Computed values

BeMnAl2O6 [#31] by r²SCAN+U → cell volume per atom 9 Å³/atom